PW91 run on RhAl (P3m1) finished: calculated band gap = 0.0 eV